Calculated properties

## Ru(CH2CHCHCH2)(CO)3 adsorbed on Ru(0001) precovered with 7.5 CO per nm², 1.59 nm² cell
r²SCAN+rVV10//rev-vdW-DF2 results
remark: the same calculation in rev-vdW-DF2 missed its lab check on clean surfaces
adsorption energy (negative if bound): -3.74 eV